Simulation summary

HSEsol predicts that Al5P4As (Imm2) has a calculated lowest direct bandgap of 2.054 eV.
SOGGA11 gives tetragonal intermetallic ZrRh2Li (No. 123) (+3.6% shear strain between [110] and [001]) (remark: without LO-TO splitting) a highest Γ-point phonon frequency of 530 1/cm.
PBEsol gives tetragonal intermetallic NiCo4 (No. 87) an average volume per atom of 10 Å3/atom.
evGW@r2SCAN gives orthorhombic AlBP2 (No. 31) a calculated lowest direct bandgap of 1.609 eV.